{"compound": "gas-phase ion-pair formation e⁻ + Ru(EtCp)Et → Ru(EtCp)⁺ + C2H5⁻ + e⁻", "method": "B2GP-PLYP-D3(BJ)//ωB97X-D3(BJ)", "remark": "not checked against measurements", "thermochemical threshold Eth(0 K) [eV]": 8.97}
{"compound": "electron-impact cracking of WOI2 gas to WOI⁺ + I + 2e⁻", "method": "ωB97M-V//ωB97X-D3(BJ)", "remark": "not checked against measurements", "thermochemical threshold Eth(0 K) [eV]": 11.52}
{"compound": "electron-induced loss of a singly charged hydrogen cation from gas-phase SeHBr leaving neutral SeBr and 2 free electrons", "method": "r2SCAN-D4//ωB97X-D3(BJ)", "remark": "not checked against measurements", "thermochemical threshold Eth(0 K) [eV]": 16.51}
{"compound": "gas-phase ion-pair formation e⁻ + InMe(OtBu) → InMe⁺ + OtBu⁻ + e⁻", "method": "r2SCAN-D4//ωB97X-D3(BJ)", "remark": "not checked against measurements", "thermochemical threshold Eth(0 K) [eV]": 7.57}
{"compound": "gas-phase dissociative electron attachment e⁻ + IrCp2 → IrCp⁻ + Cp", "method": "ωB97M-V//ωB97X-D3(BJ)", "remark": "not checked against measurements", "thermochemical threshold Eth(0 K) [eV]": 3.49}
{"compound": "electron-induced loss of a singly charged chlorine cation from gas-phase TiCl3(OH) leaving neutral TiCl2(OH) and 2 free electrons", "method": "B2GP-PLYP-D3(BJ)//ωB97X-D3(BJ)", "remark": "not checked against measurements", "thermochemical threshold Eth(0 K) [eV]": 16.91}
{"compound": "the gas-phase dissociative ionization e⁻ + W(NtBu) → W + NtBu⁺ (rearranged) + 2 e⁻", "method": "r2SCAN-D4//ωB97X-D3(BJ)", "remark": "not checked against measurements; a ground state's spin is unsure", "thermochemical threshold Eth(0 K) [eV]": 10.78}
{"compound": "formation of the WH3⁺/H⁻ ion pair (cation rearranged) in electron collisions with free WH4 molecules", "method": "ωB97M-V//ωB97X-D3(BJ)", "remark": "not checked against measurements; a ground state's spin is unsure", "thermochemical threshold Eth(0 K) [eV]": 10.81}
{"compound": "electron-impact cracking of SnH3I gas to SnH2I⁺ + H + 2e⁻", "method": "r2SCAN-D4//ωB97X-D3(BJ)", "remark": "not checked against measurements", "thermochemical threshold Eth(0 K) [eV]": 10.60}
{"compound": "gas-phase dissociative electron attachment e⁻ + SiHMe → SiH + CH3⁻", "method": "ωB97M-V//ωB97X-D3(BJ)", "remark": "not checked against measurements", "thermochemical threshold Eth(0 K) [eV]": 3.14}
{"compound": "EI fragmentation Sn(OH)4 + e⁻ → [OH]⁺ + Sn(OH)3 + 2e⁻ (gas phase)", "method": "B2GP-PLYP-D3(BJ)//ωB97X-D3(BJ)", "remark": "not checked against measurements", "thermochemical threshold Eth(0 K) [eV]": 16.67}
{"compound": "gas-phase dissociative electron attachment e⁻ + SeMe(iPr) → Se(iPr) + CH3⁻", "method": "ωB97M-V//ωB97X-D3(BJ)", "remark": "not checked against measurements", "thermochemical threshold Eth(0 K) [eV]": 2.57}
{"compound": "process e⁻ + WO2(OH) → WO2 + OH⁻ (dissociative attachment, gas phase)", "method": "PBE0-D3(BJ)//ωB97X-D3(BJ)", "remark": "not checked against measurements", "thermochemical threshold Eth(0 K) [eV]": 3.70}
{"compound": "electron-impact cracking of HfS2 gas to HfS⁺ + S + 2e⁻", "method": "PBE0-D3(BJ)//ωB97X-D3(BJ)", "remark": "not checked against measurements", "thermochemical threshold Eth(0 K) [eV]": 12.18}
{"compound": "dissociative electron attachment to gas-phase SiF2(SH) yielding SiF(SH)⁻ + F", "method": "B2GP-PLYP-D3(BJ)//ωB97X-D3(BJ)", "remark": "not checked against measurements", "thermochemical threshold Eth(0 K) [eV]": 4.06}
{"compound": "electron-impact cracking of MoClBr2 gas to MoBr2⁺ + Cl + 2e⁻", "method": "ωB97M-V//ωB97X-D3(BJ)", "remark": "not checked against measurements", "thermochemical threshold Eth(0 K) [eV]": 12.43}